DFT results

* HfZrMoRh (space group F-43m): r2SCAN+rVV10 electronic density of states near the Fermi level (within about 0.2 eV) 0.768 states/eV per atom, average Fermi velocity 4.184 10⁵ m/s
* orthorhombic MoP2 (space group #36): r2SCAN+rVV10 electronic density of states near the Fermi level (within about 0.2 eV) 0.159 states/eV per atom
* rhombohedral ordered Ga0.6Al0.4P0.2Sb0.8 (space group #160): revTPSS electronic density of states near the Fermi level (within about 0.2 eV) 0.035 states/eV per atom
* orthorhombic AlNi2La2 (space group #71): LDA+U electronic density of states near the Fermi level (within about 0.2 eV) 0.798 states/eV per atom
* rhombohedral NiPdBaSi (space group #160), fixed BaPdNiGa cell: DFT-HSE06 electronic density of states near the Fermi level (within about 0.2 eV) 0.552 states/eV per atom, average Fermi velocity 5.816 10⁵ m/s
* tetragonal NiTi3 (space group #123): rev-vdW-DF2 electronic density of states near the Fermi level (within about 0.2 eV) 1.092 states/eV per atom, average Fermi velocity 2.361 10⁵ m/s
* tetragonal Zn2AgMg (space group #139): optB86b-vdW electronic density of states near the Fermi level (within about 0.2 eV) 0.272 states/eV per atom, average Fermi velocity 10.25 10⁵ m/s
* monoclinic SnAuAg4 (space group #5), -2.4% strain applied along the [001] axis: BEEF-vdW electronic density of states near the Fermi level (within about 0.2 eV) 0.298 states/eV per atom, longitudinal stress in uniaxial tension (+) or compression (−) -1.539 GPa
* epsilon1-Cu3Ge (space group #59): vdW-DF3-opt1 electronic density of states near the Fermi level (within about 0.2 eV) 0.279 states/eV per atom
* tetragonal AuAg2Zr (space group #139): DFT-HSE06 electronic density of states near the Fermi level (within about 0.2 eV) 0.480 states/eV per atom, average Fermi velocity 5.016 10⁵ m/s
* BaSrTiNbO6 (space group F-43m): DFT (LDA) electronic density of states near the Fermi level (within about 0.2 eV) 0.208 states/eV per atom
* monoclinic SnHfSe2Te2 (space group #12), biaxially strained by +2% in the (100) plane: HSE06+D3(BJ) electronic density of states near the Fermi level (within about 0.2 eV) 0.271 states/eV per atom, total energy per atom referenced to zero strain 4.999 meV atom⁻¹, avg. in-plane stress (+ = tension) 1.566 GPa
* trigonal Al2TiSi2 (space group #164), fixed ScAl2Si2 cell: DFT-HSE06 electronic density of states near the Fermi level (within about 0.2 eV) 0.350 states/eV per atom
* hexagonal SnAgLu (space group #186): HSE12 electronic density of states near the Fermi level (within about 0.2 eV) 0.099 states/eV per atom
* tetragonal Ga5RuHf (space group #123): DFT-r2SCAN electronic density of states near the Fermi level (within about 0.2 eV) 0.335 states/eV per atom
* hexagonal Pd2Ge (space group #189): DFT-PBEsol electronic density of states near the Fermi level (within about 0.2 eV) 0.242 states/eV per atom